r²SCAN predicts that Li in an interstitial position in amorphous SiO$_{2}$ (site-to-site average) (remark: the same calculation in HSE06 failed its lab check; a learned potential made the glass) has a (0/1+) thermodynamic transition level above the valence band edge of 5.69 eV.
HSE predicts that electrons trapped by the film itself in amorphous GeO$_{2}$ (site-to-site average) (remark: this method failed its lab check; a learned potential made the glass) has a (2-/1-) thermodynamic transition level above the valence band edge of 4.56 eV, a (2-/1-) thermodynamic transition level below the conduction band edge of 0.67 eV, a (2-/0) thermodynamic transition level above the valence band edge of 5.08 eV and a (2-/0) thermodynamic transition level below the conduction band edge of 0.15 eV.
HSE gives Ga on Si's site in amorphous Hf2Si2O5N2 (mean over sites) (remark: this method failed its lab check in oxides; a learned potential made the glass; the carrier often lies away from the defect) a (1-/0) thermodynamic transition level above the valence band edge of 0.93 eV, a (1-/0) thermodynamic transition level below the conduction band edge of 3.45 eV, a (2-/1-) thermodynamic transition level above the valence band edge of 4.10 eV, a (2-/1-) thermodynamic transition level below the conduction band edge of 0.29 eV, a (3-/2-) thermodynamic transition level above the valence band edge of 3.73 eV and a (3-/2-) thermodynamic transition level below the conduction band edge of 0.66 eV.
r²SCAN predicts that substitutional Te on the Si site in amorphous Si$_{2}$N$_{2}$O (site-to-site average) (remark: the same calculation in HSE06 failed its lab check in oxides; a learned potential made the glass) has a (1+/2+) thermodynamic transition level above the valence band edge of -0.72 eV, a (0/1+) thermodynamic transition level above the valence band edge of -0.15 eV, a (1-/0) thermodynamic transition level above the valence band edge of 2.40 eV and a (0/2+) thermodynamic transition level above the valence band edge of -0.44 eV.
r²SCAN gives Lu on Zr's site in amorphous ZrO2 (mean over sites) (remark: the same calculation in HSE06 failed its lab check; a learned potential made the glass) a (1-/0) thermodynamic transition level above the valence band edge of 0.41 eV.
HSE gives P on Al's site in amorphous LaAlO3 (mean over sites) (remark: this method failed its lab check; a learned potential made the glass; the carrier often lies away from the defect) a (1+/2+) thermodynamic transition level above the valence band edge of 4.58 eV, a (1+/2+) thermodynamic transition level below the conduction band edge of 0.69 eV, a (0/1+) thermodynamic transition level above the valence band edge of 2.75 eV and a (0/1+) thermodynamic transition level below the conduction band edge of 2.51 eV.
r²SCAN gives substitutional N on the O site in amorphous TiO$_{2}$ (site-to-site average) (remark: the same calculation in HSE06 failed its lab check; a learned potential made the glass) a (0/1+) thermodynamic transition level above the valence band edge of 1.94 eV, a (1-/0) thermodynamic transition level above the valence band edge of 1.21 eV and a (1-/1+) thermodynamic transition level above the valence band edge of 1.57 eV.
HSE predicts that substitutional S on the Hf site in amorphous HfSiO$_{4}$ (site-to-site average) (remark: this method failed its lab check; a learned potential made the glass) has a (0/2+) thermodynamic transition level above the valence band edge of 2.21 eV and a (0/2+) thermodynamic transition level below the conduction band edge of 3.73 eV.